Simulation summary

ωB97M-V//r²SCAN+rVV10 gives PhSH adsorbed on amorphous SiO2 with 4.1 Si-CH3 per nm² (coverage 0.69 per nm², intact) (remark: not checked against measurements; one small patch, and a learned potential made the glass) an adsorption energy (negative if bound) of -0.86 eV.